{"formula": "Ge5P6Sn", "sg": "Cm, #8", "xc": "LDA+SOC", "near-Fermi-level density of states (DOS, window half-width ≈ 0.4 eV) [states/eV per atom]": 0.085}
{"formula": "AlC2Mo2V", "sg": "P6_3/mmc, #194", "xc": "LAK", "near-Fermi-level density of states (DOS, window half-width ≈ 0.4 eV) [states/eV per atom]": 0.596}
{"formula": "LCO", "sg": "Pmmn, #59", "xc": "GGA-PBEsol", "near-Fermi-level density of states (DOS, window half-width ≈ 0.4 eV) [states/eV per atom]": 0.426, "maximum zone-centre vibrational frequency of the computational cell [cm-1]": 627.6}
{"formula": "Fe2NiTi3", "sg": "P4/mmm, #123", "xc": "r²SCAN+rVV10", "near-Fermi-level density of states (DOS, window half-width ≈ 0.4 eV) [states/eV per atom]": 0.785}